First-principles data

compound  space group  system  expt.  theory  remark  result
Ga4As3P  Cm  -2% biaxial strain in the (001) plane  -  LDA  -  hole mass (harmonic mean over directions) 0.144 m_e; energy relative to the unstrained cell 8.408 meV/atom; mean in-plane stress, positive in tension -3.203 GPa
ordered Ga₀.₅Al₀.₅N  P3m1  -1.6% isotropic strain within the (0001) plane  -  GLLB-SC  -  hole mass (harmonic mean over directions) 0.718 m_e
Zr₂Si₃C₅  R3m  -  -  r²SCAN  -  hole mass (harmonic mean over directions) 0.239 m_e
Y₂ScAlN₄ (yttrium scandium aluminum nitride)  I4/mmm  -  -  GGA-PBE  -  hole mass (harmonic mean over directions) 0.356 m_e; shear modulus (Hill average) 126.9 GPa; Young's modulus (Hill average) 305.9 GPa; elastic constant C11 315.9 GPa; elastic constant C12 93.70 GPa
Pb2Cd2SnS5  R3m  -  -  r²SCAN  -  hole mass (harmonic mean over directions) 0.358 m_e
InAlScYN₄  Cm  ε = +2.4% along [001], all other strain components zero  -  r²SCAN  doubtful  hole mass (harmonic mean over directions) 0.543 m_e
TaVO₅ (tantalum vanadium oxide)  P2/m  at a pressure of 5 GPa  -  GGA-PBEsol  -  hole mass (harmonic mean over directions) 1.827 m_e
ordered GeS₀.₅Se₀.₅  -  two-dimensional structure  -  GGA-PBEsol  -  hole mass (harmonic mean over directions) 0.162 m_e
Hf₃Si₃N₈  C2  -  -  GLLB-SC  doubtful  hole mass (harmonic mean over directions) 2.469 m_e
Au₂Rb₂I₅Cl  Cm  -3% biaxial strain parallel to (100), zero out-of-plane strain  -  r²SCAN  doubtful  hole mass (harmonic mean over directions) 0.260 m_e
ordered Hf₀.₅Zr₀.₅Se₂  -  two-dimensional structure, uniaxial strain of +2.4% in the sheet plane, transverse to the shortest primitive vector, no Poisson relaxation  -  GGA-PBEsol  -  hole mass (harmonic mean over directions) 0.163 m_e; energy relative to the unstrained cell 4.584 meV/atom; uniaxial stress, positive in tension 1.586 N/m
ZnCdSSe  Pmm2  at a pressure of 1 GPa  -  GLLB-SC  -  hole mass (harmonic mean over directions) 0.343 m_e
Al6MoO12  R-3  +1.12% shear strain between [11-20] and [1-100]  -  r²SCAN  doubtful  hole mass (harmonic mean over directions) 1.018 m_e
ordered Ge₀.₂₅Si₀.₇₅  Cm  -  -  GFN1-xTB (tight binding)  -  hole mass (harmonic mean over directions) 0.405 m_e
GaY₃N₄ (gallium yttrium nitride)  Pm  -  -  r²SCAN  -  hole mass (harmonic mean over directions) 0.662 m_e
GaInO₃ (gallium indium oxide)  R32  +0.75% axial strain in the [0001] direction  -  r²SCAN  doubtful  hole mass (harmonic mean over directions) 2.496 m_e
BaSrTi₂O₆ (barium strontium titanium oxide)  I4mm  -  -  rSCAN  doubtful  hole mass (harmonic mean over directions) 1.197 m_e
HfPtS4  P3m1  -  -  LDA (VWN)  -  hole mass (harmonic mean over directions) 1.143 m_e
BaAl₂TiO₆ (barium aluminum titanium oxide)  P4/mmm  in the SrAl₂TiO₆ lattice  -  SCAN  -  hole mass (harmonic mean over directions) 1.734 m_e
YScInN₃ (yttrium scandium indium nitride)  P3m1  +4.5% [112̄0]/[11̄00] shear strain  -  GGA-PBE  -  hole mass (harmonic mean over directions) 0.452 m_e; energy relative to the unstrained cell 9.285 meV/atom; shear stress 5.051 GPa
KBiHf₂O₆ (potassium bismuth hafnium oxide)  Pmm2  -  -  r²SCAN  doubtful  hole mass (harmonic mean over directions) 1.701 m_e
10H-ZnS  -  -3% axial strain in the [11̄00] direction  unstrained ZnS (phase not stated): hole mass 0.58 m_e  GGA-PBE  -  hole mass (harmonic mean over directions) 0.433 m_e
HfZr2SiO8  Amm2  -  -  GGA-PBEsol  doubtful  hole mass (harmonic mean over directions) 2.313 m_e
ordered Ge₁.₅Si₁.₅N₄  Pm  -  -  GGA-PBEsol  -  hole mass (harmonic mean over directions) 1.214 m_e
AlGa₃AsP₂Sb  Aem2  -  -  GGA-PBEsol  -  hole mass (harmonic mean over directions) 0.289 m_e; energy relative to the Pmm2 order -13.25 meV/atom
cubic GaP  -  -  hole mass 0.67 m_e (300 K)  PBEsol+D3(BJ)  -  hole mass (harmonic mean over directions) 0.198 m_e
AlNbO₄ (aluminum niobium oxide)  P4̄m2  at a pressure of 5 GPa  -  GLLB-SC  -  hole mass (harmonic mean over directions) 1.099 m_e
ScPb2TaO6  Pmm2  -  -  GGA-PBE  doubtful  hole mass (harmonic mean over directions) 0.575 m_e
Pb₂HfTiO₆ (lead hafnium titanium oxide)  Amm2  -  -  RPBE  doubtful  hole mass (harmonic mean over directions) 0.586 m_e
In₂GaAlO₆ (indium gallium aluminum oxide)  Cm  +4.5% biaxial strain parallel to (001), zero out-of-plane strain  -  GGA-PBEsol  -  hole mass (harmonic mean over directions) 3.617 m_e; energy relative to the unstrained cell 41.54 meV/atom; mean in-plane stress, positive in tension 11.45 GPa
Y2AlBN4  Pm  -  -  GGA-PBEsol  -  hole mass (harmonic mean over directions) 1.517 m_e
CdZnS2  P3m1  -  -  GGA-PBEsol  -  hole mass (harmonic mean over directions) 0.381 m_e